Calculated properties

Q: What does LAK ΔSCF on r2SCAN geometries give for an Al atom (bonded to 1 F at 1.71 Å and 3 O at 1.75 to 1.79 Å; bonded to the added F; 3.5 Å into the amorphous Al2O3 from the electrode's outer plane) at interstitial F (2.0 Å into the amorphous Al2O3 from the electrode's outer plane) in a stack of amorphous Al2O3 sandwiched between TaN(001) electrodes with 4.8 additional O atoms/nm² (remark: atoms' shifts narrowly missed their lab check; one small model of the interface; the stack has a lower, rebuilt form; the oxide's binding energies are probably too high)?
A: The Al 2p BE (vs. EF, calibrated to one measured line) is 76.12 eV.

Q: What does r2SCAN ΔSCF give for an Al atom (bonded to 1 O at 1.87 Å and 7 Ti at 2.74 to 3.10 Å; 3.2 Å from the defect's centre; in the electrode's outer plane) at La on Ti's site (0.5 Å outside the electrode's outer plane) in a stack of m-HfO2(001) between two Ti3AlC(001) contacts (remark: atoms' shifts narrowly missed their lab check; one small model of the interface; atoms move off their sites; the stack's own moments are left out)?
A: The Al 2p BE (vs. EF, calibrated to one measured line) is 72.43 eV.